First-principles data

crystal  space group  system  functional  remark  relative energy vs. the R3 ordering with 46% heteroatomic pairs [meV/atom]
rhombohedral magnesium aluminum niobium oxide (Mg2AlNbO6)  R3  R3 order with 54% unlike pairs  PET-OMat-S (machine-learned potential)  -  10.19
rhombohedral lutetium gallium aluminum oxide (LuGa2AlO6)  R3  R3 order with 54% unlike pairs  PBE+D3  doubtful: it includes the strain energy of another functional's geometry  2.343